Computed values

Br6Rb2Zr [Fm-3m, #225]
functional: r2SCAN+rVV10
formation energy per atom: -1.86 eV atom⁻¹

wurtzite-derived N3PZn2
functional: DFT (r2SCAN)
formation energy per atom: -0.55 eV atom⁻¹

cubic K2SnCl6 [Fm-3m]
functional: r2SCAN+rVV10
formation energy per atom: -1.79 eV atom⁻¹
experimental value: formation enthalpy -362.9 kcal/mol (single crystal)

chalcopyrite AlCuS2
functional: DFT (r2SCAN)
formation energy per atom: -0.97 eV atom⁻¹

Cu2Ge2Sr [I4/mmm, #139]
functional: DFT (r2SCAN)
formation energy per atom: -0.40 eV atom⁻¹

chalcopyrite CuGaS2 [I-42d, #122]
functional: DFT (r2SCAN)
formation energy per atom: -0.71 eV atom⁻¹

BrCa2Sb [R-3m, #166]
functional: r2SCAN+rVV10
formation energy per atom: -1.60 eV atom⁻¹

BiClSr2 [R-3m, #166]
functional: r2SCAN+rVV10
formation energy per atom: -1.72 eV atom⁻¹

N3VZn2 [Cmc21, #36]
functional: DFT (r2SCAN)
formation energy per atom: -0.59 eV atom⁻¹

chalcopyrite AgAlSe2
functional: DFT (r2SCAN)
formation energy per atom: -0.74 eV atom⁻¹

vacancy-ordered double perovskite Rb2HfCl6 [Fm-3m]
functional: r2SCAN+rVV10
formation energy per atom: -2.36 eV atom⁻¹

LaSe2Tl [R-3m, #166]
functional: r2SCAN+rVV10
formation energy per atom: -1.65 eV atom⁻¹

Ca2ISb [R-3m, #166]
functional: r2SCAN+rVV10
formation energy per atom: -1.48 eV atom⁻¹

Ag2BaGe2 [I4/mmm, #139]
functional: DFT (r2SCAN)
formation energy per atom: -0.36 eV atom⁻¹